compound	space group	case	lab value	functional	remark	result
rock-salt sodium iodide	-	-3% [111] uniaxial strain	-	PBE	-	hole effective mass mh* harmonically averaged over directions 0.745 mₑ
MgCd2Zn3O6	C222, No. 21	-	-	PBE	-	hole effective mass mh* harmonically averaged over directions 0.370 mₑ; arithmetic mean of the Voigt and Reuss shear moduli 31.72 GPa; Young's modulus (Voigt–Reuss–Hill average) 87.01 GPa
Cd6SeSTe4	C222, No. 21	-	-	r²SCAN	-	hole effective mass mh* harmonically averaged over directions 0.220 mₑ
ordered W0.25Mo0.75Se2	Pmm2, No. 25	(010) in-plane biaxial strain of +1.5%	-	GFN1-xTB (tight binding)	doubtful: it relaxed to a cell whose proportions differ from the given one's by over 8%	hole effective mass mh* harmonically averaged over directions 0.914 mₑ; E(ε) − E(0) 4.276 meV/atom; average in-plane stress (tensile positive) 2.304 GPa
ZnS	P3m1	-	ZnS (phase not stated): hole mass = 0.59 m_e	PBEsol	-	hole effective mass mh* harmonically averaged over directions 0.377 mₑ
Li2NbVF6	R3, No. 146	+2.25% shear, axes [0001] and [11-20]	-	LDA	doubtful	hole effective mass mh* harmonically averaged over directions 2.804 mₑ; E(ε) − E(0) 0.726 meV/atom; shear stress 1.036 GPa
Al3B5N8	Pmm2	at 1 GPa	-	LDA	doubtful	hole effective mass mh* harmonically averaged over directions 1.264 mₑ
beta-Zr2N2S	-	uniaxially strained by +3% along [1-100], zero transverse strain	-	LDA	-	hole effective mass mh* harmonically averaged over directions 0.461 mₑ; E(ε) − E(0) 11.11 meV/atom; axial stress under uniaxial loading (tensile positive) 8.268 GPa
SbTaCl8	Cmmm, No. 65	-	-	GLLB-SC	-	hole effective mass mh* harmonically averaged over directions 0.821 mₑ
27R-SiC	R3m	-	SiC (6H, P63mc): hole mass = 1 m_e	LDA	-	hole effective mass mh* harmonically averaged over directions 0.646 mₑ
hexagonal yttrium oxysulfide	P-3m1, No. 164	-	-	LDA	-	hole effective mass mh* harmonically averaged over directions 0.970 mₑ
Li2NbBiO6	R3, No. 146	(0001) in-plane biaxial strain of +1.5%	-	optB88-vdW	doubtful	hole effective mass mh* harmonically averaged over directions 2.620 mₑ
ordered MoS1.5Se0.5	P3m1, No. 156	uniaxially strained by -3% along [0001], zero transverse strain	-	PBE+D2	-	hole effective mass mh* harmonically averaged over directions 0.641 mₑ
K5CuS3	P-62m, No. 189	-	-	r²SCAN	doubtful	hole effective mass mh* harmonically averaged over directions 5.313 mₑ
ordered ScGa0.5Al0.5O3	Cm, No. 8	+3.6% (100) biaxial strain, out-of-plane dimension fixed	-	PBEsol	doubtful	hole effective mass mh* harmonically averaged over directions 2.574 mₑ
Sb2Se2Te	-	sheet	-	r²SCAN	-	hole effective mass mh* harmonically averaged over directions 0.668 mₑ
cubic strontium hafnate	Pm-3m, No. 221	under an applied pressure of 6 GPa	-	BLYP	doubtful	hole effective mass mh* harmonically averaged over directions 1.308 mₑ
HfSi5N8	Pm, No. 6	(001) in-plane biaxial strain of +3.6%	-	PBEsol	-	hole effective mass mh* harmonically averaged over directions 1.093 mₑ; E(ε) − E(0) 31.02 meV/atom; average in-plane stress (tensile positive) 11.83 GPa
ordered Hf0.25Zr0.75O2	Pmm2, No. 25	+4.5% shear, axes [100] and [010]	-	PBEsol	doubtful	hole effective mass mh* harmonically averaged over directions 1.216 mₑ
Rb4Pd3Ni3S8	C2, No. 5	(001) in-plane biaxial strain of +2%	-	PBE	doubtful	hole effective mass mh* harmonically averaged over directions 3.492 mₑ
NaLiP2Se4	Cm	-	-	PBEsol+D3	doubtful: the gap is so narrow that the bands may be inverted	hole effective mass mh* harmonically averaged over directions 0.114 mₑ
In3GaSe3S	-	sheet, -1.5% biaxial strain in its plane	-	PBE	-	hole effective mass mh* harmonically averaged over directions 0.298 mₑ
moschelite (mercurous iodide)	-	+1.5% [100] uniaxial strain	-	LDA	-	hole effective mass mh* harmonically averaged over directions 0.358 mₑ; E(ε) − E(0) 0.112 meV/atom; axial stress under uniaxial loading (tensile positive) 0.080 GPa
antiperovskite Ca3NBi	Pm-3m	-	-	PBEsol	-	hole effective mass mh* harmonically averaged over directions 0.103 mₑ; arithmetic mean of the Voigt and Reuss shear moduli 50.89 GPa; Young's modulus (Voigt–Reuss–Hill average) 118.6 GPa; c11 126.0 GPa; c12 25.52 GPa
indium disilicate	C2/m, No. 12	under an applied pressure of 6 GPa	-	PBEsol	doubtful	hole effective mass mh* harmonically averaged over directions 1.944 mₑ
2H-molybdenum ditelluride	P63/mmc, No. 194	(0001) in-plane biaxial strain of -1.5%	-	GLLB-SC	-	hole effective mass mh* harmonically averaged over directions 0.742 mₑ
barium aluminum tantalate	Fm-3m, No. 225	-	-	LDA	-	hole effective mass mh* harmonically averaged over directions 1.141 mₑ
ordered Ge0.5Sn0.5BrI	R3m, No. 160	+1.2% [1-100] uniaxial strain	-	rev-vdW-DF2	doubtful	hole effective mass mh* harmonically averaged over directions 2.191 mₑ
CsPbI3	Pm-3m	-	-	PBEsol	-	hole effective mass mh* harmonically averaged over directions 0.113 mₑ; arithmetic mean of the Voigt and Reuss shear moduli 7.45 GPa; Young's modulus (Voigt–Reuss–Hill average) 19.54 GPa; c11 42.61 GPa; c12 4.60 GPa
HfSnO4	Cmmm, No. 65	(100) in-plane biaxial strain of +0.8%	-	LDA	-	hole effective mass mh* harmonically averaged over directions 1.644 mₑ; E(ε) − E(0) 2.496 meV/atom; average in-plane stress (tensile positive) 4.316 GPa
high quartz (silica)	-	+1% [0001] uniaxial strain	-	PBE+D3(BJ)	doubtful	hole effective mass mh* harmonically averaged over directions 2.570 mₑ
Al2PAs	R3m	-	-	r²SCAN	-	hole effective mass mh* harmonically averaged over directions 0.307 mₑ